formula & space group & functional & result \\
\hline
K$_2$SnBr$_6$ & P4/mnc & r2SCAN+rVV10 & electron mass (in the ab plane) 0.52 m_e; electron mass (along c) 0.47 m_e \\
Sr$_2$CoRuO$_6$ & C2/m & r2SCAN+U & electron mass (normal to the ab plane) 0.85 m_e; electron mass (along b) 4.2 m_e; electron mass (along a) 24 m_e \\
KBe$_2$AsH$_2$ & Cmcm & r²SCAN & electron mass (along a) 0.37 m_e; electron mass (along b) 1.0 m_e; electron mass (along c) 1.0 m_e \\
Fr$_2$AgF$_4$ & Cmce & r²SCAN & electron mass (along c) 2.0 m_e; electron mass (along b) 2.0 m_e; electron mass (along a) 31 m_e \\
Na$_2$TlLaF$_8$ & Pmmm & r²SCAN & electron mass (along a) 0.77 m_e; electron mass (along b) 1.1 m_e; electron mass (along c) 1.5 m_e \\
ScFe$_2$Ge$_2$ & Pbcm & r²SCAN & electron mass (along a) 1.7 m_e; electron mass (along c) 1.8 m_e; electron mass (along b) 3.0 m_e \\
Na$_2$AgCdCl$_5$ & Cmc2$_1$ & r2SCAN+rVV10 & electron mass (along c) 0.39 m_e; electron mass (along a) 0.40 m_e; electron mass (along b) 0.42 m_e \\
Cs$_2$Ca$_3$Cl$_8$ & C2/m & r2SCAN+rVV10 & electron mass (along b) 0.47 m_e; electron mass (at 4° from [10−1]) 0.56 m_e; electron mass (at 23° from the normal to the ab plane) 0.58 m_e \\